DFT (r2SCAN) run on β-NaAlO2 finished: frequency ω of the strongest infrared-active mode = 793 cm⁻¹, integrated IR intensity (strongest peak) = 376 km/mol, ΣI_IR = 1969 km/mol, highest polar LO phonon frequency = 922 cm⁻¹
HSE06 with spin–orbit coupling run on BiGa2O2(AsO4) [#15], electron carriers finished: Seebeck coefficient S at T = 600 K and doping concentration 1e+18 cm⁻³ = -522 uV/K, Seebeck coefficient S at T = 600 K and doping concentration 1e+19 cm⁻³ = -326 uV/K, Seebeck coefficient S at T = 600 K and doping concentration 1e+20 cm⁻³ = -146 uV/K, Seebeck coefficient S at T = 600 K and doping concentration 1e+21 cm⁻³ = -35 uV/K
DFT (r2SCAN) run on SmTaO4 [P2/c] finished: √⟨u²⟩ per Cartesian component for Sm at 298 K = 0.062 Å, √⟨u²⟩ per Cartesian component for Ta at 298 K = 0.056 Å, √⟨u²⟩ per Cartesian component for O at 298 K = 0.077 Å
DFT (r2SCAN) run on Zn2Ga2O5 [R3m] finished: calculated Eg of the non-polar reference phase = 1.93 eV